We ran MS-PBEl on Y8Si5C (I-4) (remark: doubtful: it includes the strain energy of another functional's geometry) and found that its formation energy is -0.62 eV/atom.
We ran PBEsol+D3(BJ) on AgRbS2Zn (#15) and found that its hole mass (harmonic mean over directions) is 0.381 m_e.
We ran HSE on Rb2TlInBr4 (P2/m) and found that its theoretical band gap is 3.50 eV.
When BiLaNa2S2Te2 (#10) is calculated with WC (remark: doubtful), the electron effective mass is 0.22 m_e.